Computed values

Fm-3m NbN(100) on R3m BaTiO3(11-20); r2SCAN+rVV10 (remark: this method failed a lab check: work of separation); ideal work of separation (W_sep) 1.50 J m-2
largely disordered Zn3Ir electrode on a-Al2O3, interfacial oxygen 4.5 nm⁻²; r2SCAN (remark: a learned potential made the glass; this method failed its lab check); gate electrode EWF 5.156 eV
BaCa electrode on a-SiO2; r2SCAN (remark: a learned potential made the glass); gate electrode EWF 2.831 eV; workfunction of the detached gate metal 2.432 eV
Fm-3m Ag(111) on Fd-3m LiGa(111); r2SCAN+rVV10; ideal work of separation (W_sep) 1.33 J m-2; shortest film–substrate distance 2.42 angstrom; CPD 1.31 eV
Nb3Ga2 deposited on AlGaSb2(001); r2SCAN; interfacial energy σ 1.21 J m-2
a-SiO2/largely crystalline HfO2 with a dipole layer of mixed oxide, 75% Y plus 25% Mg; r2SCAN (remark: a learned potential made the glass); Vt shift -0.417 V; added thickness 2.298 angstrom; energy per cation with respect to the bulk crystalline oxide -0.009 eV
LaRhO3(110) [Pnma] with a Cr2AlC(0001) [P63/mmc] overlayer; r2SCAN+rVV10; shortest film–substrate distance 1.76 angstrom; interface dipole potential 0.95 eV
K0.5Na0.5NbO3/La0.5Bi0.5ScO3 on K0.5Na0.5NbO3(001); a dielectric-dependent hybrid + spin-orbit coupling (remark: this method failed a lab check: barrier for electrons); conduction band offset ΔEc (positive if lower in K0.5Na0.5NbO3) 1.613 eV